Formula & Space group & Case & Method & Result \\
\hline
Fe2Co2Al & R-3m & - & HSE06 hybrid DFT & density of states N(E) averaged over approximately E$_{F}$ ± 0.2 eV 0.264 states/eV per atom; electron spin polarization in an energy window around E$_{F}$ -17.37 %; largest atomic spin magnetic moment 3.035 Bohr magnetons \\
W$_{3}$CrB$_{4}$ & Imm2 & - & GGA-PBEsol & density of states N(E) averaged over approximately E$_{F}$ ± 0.2 eV 0.437 states/eV per atom \\
Nb$_{2}$AuAl & I4/mmm & - & vdW-DF3-opt1 & density of states N(E) averaged over approximately E$_{F}$ ± 0.2 eV 0.731 states/eV per atom; average Fermi velocity 4.100 10⁵ m/s \\
ScPdCu$_{3}$Ni & R3m & (0001) biaxial strain, ε = +1% & GGA-PBEsol & density of states N(E) averaged over approximately E$_{F}$ ± 0.2 eV 0.451 states/eV per atom; elastic strain energy 2.149 meV/atom; mean biaxial stress (tension positive) 2.648 GPa \\